First-principles data

r²SCAN predicts that a Ga dangling bond (backed by three As) near the interface of Al2O3 on In0.5Ga0.5As(110) (1.2 Å into the In0.5Ga0.5As from interface 1, the upper (110) face of In0.5Ga0.5As against Al2O3, total charge +1, reaction: Ga-H + H on an anion → bare Ga + H2) (remark: one path at one site in one model; an end point may not be fully relaxed; the products have a lower arrangement; not checked against measurements) has an energy of the final state with respect to the bare neutral dangling bond, a free H$_2$ molecule and a hole at the In$_{0.5}$Ga$_{0.5}$As valence band maximum of -0.37 eV.